Q: What does HISS give for an O vacancy with added 2 H near the interface of amorphous Al2O3 on ZnO(11-20) (0.5 Å into the ZnO from interface 1) (remark: one site in one model; a metastable level in HSE06; the passivant doesn't stay bonded at the defect; the same calculation in HSE06 missed its lab check)?
A: The trap energy ET − EV for the +3/+2 transition, with respect to the ZnO valence band is 1.11 eV.